Crystal, System, Method, Remark, Result
reaction Al(C2H5)* → Al* + C2H5* on Al-terminated γ-TiAl(110), -, harmonic transition-state theory on r²SCAN+rVV10//rev-vdW-DF2, the same calculation in rev-vdW-DF2 missed its lab check on barriers; the slab's lower magnetic state isn't used, "log10 of the forward rate constant in s⁻¹ (200 °C) -1.5; log10 of the forward rate constant in s⁻¹ (300 °C) 0.9; log10 of the forward rate constant in s⁻¹ (400 °C) 2.6; log10 of the backward rate constant in s⁻¹ (300 °C, per site at unit coverages) 11.4"
Ru(PF3)* dissociation into Ru* and PF3* on O-precovered Ru(0001) (9.8 O/nm²), cell cross-section 1.02 nm^2, harmonic transition-state theory on rev-vdW-DF2, "this method missed its lab check on clean surfaces' barriers; the barrier may be too high, as the path starts above the reactants' lowest state; the saddle has no imaginary mode on a rigid slab", log10 of the forward rate constant in s⁻¹ (200 °C) -0.7; log10 of the forward rate constant in s⁻¹ (300 °C) 1.5; log10 of the forward rate constant in s⁻¹ (400 °C) 3.1
reaction MoO2(acac)2* + O* → MoO2(acac)* + CH3C(O)2CHC(CH3)O* on Mo(321), acac: acetylacetonate, harmonic transition-state theory on RPBE//rev-vdW-DF2, "the barrier may be far too high, as the path may not begin at the reactant's lowest pose; only an estimate, as no saddle converged", "log10 of the forward rate constant in s⁻¹ (200 °C, per site at unit coverages) -10.3; log10 of the forward rate constant in s⁻¹ (300 °C, per site at unit coverages) -6.4; log10 of the forward rate constant in s⁻¹ (400 °C, per site at unit coverages) -3.6; log10 of the backward rate constant in s⁻¹ (300 °C, per site at unit coverages) -10.4"
the reaction Ta(N(CH3)2)4(NH)* → Ta(HN(CH3)2)(N(CH3)2)3N* on N-terminated ε-TaN(10-11), -, harmonic transition-state theory on RPBE//rev-vdW-DF2, -, log10 of the forward rate constant in s⁻¹ (200 °C) 8.4; log10 of the forward rate constant in s⁻¹ (300 °C) 9.2; log10 of the forward rate constant in s⁻¹ (400 °C) 9.8; log10 of the backward rate constant in s⁻¹ (300 °C) 8.2
hfac ligand loss on Cu(111) (CuO(hfac)* → CuO* + hfac*), hfac: hexafluoroacetylacetonate, harmonic transition-state theory on optB88-vdW//rev-vdW-DF2, the same calculation in rev-vdW-DF2 missed its lab check on barriers, "log10 of the forward rate constant in s⁻¹ (200 °C) 3.2; log10 of the forward rate constant in s⁻¹ (300 °C) 4.9; log10 of the forward rate constant in s⁻¹ (400 °C) 6.1; log10 of the backward rate constant in s⁻¹ (300 °C, per site at unit coverages) 12.1"
"H-transfer step from adsorbed NiHCl to the Ni(111) surface, NiHCl* → NiCl* + H*", -, harmonic transition-state theory on r²SCAN+rVV10//rev-vdW-DF2, the same calculation in rev-vdW-DF2 missed its lab check on barriers, "log10 of the forward rate constant in s⁻¹ (200 °C) 10.4; log10 of the forward rate constant in s⁻¹ (300 °C) 10.9; log10 of the forward rate constant in s⁻¹ (400 °C) 11.3; log10 of the backward rate constant in s⁻¹ (300 °C, per site at unit coverages) 12.6"
reaction Mo(N(CH3)2)4* → Mo(N(CH3)2)3* + N(CH3)2* on Si-terminated tetragonal MoSi2(112) precovered with 6.1 Cl per nm², cell cross-section 1.65 nm^2, harmonic transition-state theory on rev-vdW-DF2, "this method missed its lab check on clean surfaces' barriers; the surface itself rearranges; includes a transfer of charge that depends on the cell, and is probably overstated; the layer rearranges into a higher form than its reference, and a lower one may exist; the search may have missed a lower arrangement of the layer; may include a further rebuilding of the surface; may be too fast, as any rise to the separated fragments isn't counted", log10 of the forward rate constant in s⁻¹ (200 °C) -13.5; log10 of the forward rate constant in s⁻¹ (300 °C) -9.9; log10 of the forward rate constant in s⁻¹ (400 °C) -7.4
reaction RhCp(CO)2* → RhCp(CO)* + CO* on Rh(111) precovered with 5.1 H per nm², cell cross-section 1.57 nm^2, harmonic transition-state theory on r²SCAN+rVV10//rev-vdW-DF2, "the same calculation in rev-vdW-DF2 missed its lab check on clean surfaces' barriers; the slab's lower magnetic state isn't used; may be too fast, as any rise to the separated fragments isn't counted", "log10 of the forward rate constant in s⁻¹ (200 °C) 11.6; log10 of the forward rate constant in s⁻¹ (300 °C) 11.8; log10 of the forward rate constant in s⁻¹ (400 °C) 12.0; log10 of the reaction probability per collision from the gas (300 °C, if the layer doesn't block it) 0.0"
decomposition of surface-bound RuH2(PF3)2 to RuH(PF3)2* and H* on Ru/Si-terminated CsCl-type RuSi (110), -, harmonic transition-state theory on optB88-vdW//rev-vdW-DF2, the same calculation in rev-vdW-DF2 missed its lab check on barriers, "log10 of the forward rate constant in s⁻¹ (200 °C) 8.7; log10 of the forward rate constant in s⁻¹ (300 °C) 9.5; log10 of the forward rate constant in s⁻¹ (400 °C) 10.0; log10 of the backward rate constant in s⁻¹ (300 °C, per site at unit coverages) 10.2"
the reaction Mo(NH3)F4* → Mo(NH2)F4* + H* on Mo/N-terminated β-Mo2N(001), -, harmonic transition-state theory on r²SCAN+rVV10//rev-vdW-DF2, the same calculation in rev-vdW-DF2 missed its lab check on barriers; may include the slab's own magnetism, "log10 of the forward rate constant in s⁻¹ (200 °C) 1.3; log10 of the forward rate constant in s⁻¹ (300 °C) 3.2; log10 of the forward rate constant in s⁻¹ (400 °C) 4.5; log10 of the backward rate constant in s⁻¹ (300 °C, per site at unit coverages) -0.7"
the reaction Hf(HBr)NBr* → HfNBr* + HBr* on Hf/N-terminated HfN(100), -, harmonic transition-state theory on RPBE//rev-vdW-DF2, the program warned about an electronic state; freeing the products takes more than this barrier; a reactant or product has no intact minimum; further bonds break past the saddle, log10 of the forward rate constant in s⁻¹ (200 °C) 10.6; log10 of the forward rate constant in s⁻¹ (300 °C) 11.0; log10 of the forward rate constant in s⁻¹ (400 °C) 11.3
the reaction AlF2I* → AlF2* + I* on Al/Ir-terminated IrAl(110), -, harmonic transition-state theory on optB88-vdW//rev-vdW-DF2, the same calculation in rev-vdW-DF2 missed its lab check on barriers; a pose with a barely broken bond is lower; DFT didn't follow the whole path, log10 of the forward rate constant in s⁻¹ (200 °C) 11.9; log10 of the forward rate constant in s⁻¹ (300 °C) 12.0; log10 of the forward rate constant in s⁻¹ (400 °C) 12.1
the reaction CO2* → CO* + O* on Si-terminated NbSi2(10-12), -, harmonic transition-state theory on r²SCAN+rVV10//rev-vdW-DF2, the same calculation in rev-vdW-DF2 missed its lab check on barriers; the surface itself rearranges, "log10 of the forward rate constant in s⁻¹ (200 °C) 11.3; log10 of the forward rate constant in s⁻¹ (300 °C) 11.6; log10 of the forward rate constant in s⁻¹ (400 °C) 11.7; log10 of the backward rate constant in s⁻¹ (300 °C, per site at unit coverages) -2.6"
reaction Al(C2H5)3* → Al(C2H5)2* + C2H5* on Al/Ni-terminated NiAl(110) precovered with 2.1 CH2CHCH2 per nm², cell cross-section 0.94 nm^2, harmonic transition-state theory on optB88-vdW//rev-vdW-DF2, "the same calculation in rev-vdW-DF2 missed its lab check on clean surfaces' barriers; only an estimate, as no saddle converged; may be too fast, as any rise to the separated fragments isn't counted", "log10 of the forward rate constant in s⁻¹ (200 °C) 8.3; log10 of the forward rate constant in s⁻¹ (300 °C) 8.9; log10 of the forward rate constant in s⁻¹ (400 °C) 9.2; log10 of the reaction probability per collision from the gas (300 °C, if the layer doesn't block it) 0.0"
the reaction TiI4* + AlCl3* → AlCl3I* + TiI3* on Al-terminated Al3Ti(110), -, harmonic transition-state theory on rev-vdW-DF2, "this method missed its lab check on barriers; the program warned about an electronic state; only an estimate, as no saddle converged", "log10 of the forward rate constant in s⁻¹ (200 °C, per site at unit coverages) -2.4; log10 of the forward rate constant in s⁻¹ (300 °C, per site at unit coverages) 0.3; log10 of the forward rate constant in s⁻¹ (400 °C, per site at unit coverages) 2.2; log10 of the backward rate constant in s⁻¹ (300 °C, per site at unit coverages) 6.2"
the reaction Ru(C6H6)* → Ru* + C6H6* on Al-terminated RuAl(100), -, harmonic transition-state theory on optB88-vdW//rev-vdW-DF2, "the same calculation in rev-vdW-DF2 missed its lab check on barriers; only an estimate, as no saddle converged", "log10 of the forward rate constant in s⁻¹ (200 °C) -7.3; log10 of the forward rate constant in s⁻¹ (300 °C) -3.8; log10 of the forward rate constant in s⁻¹ (400 °C) -1.3; log10 of the backward rate constant in s⁻¹ (300 °C, per site at unit coverages) 5.5"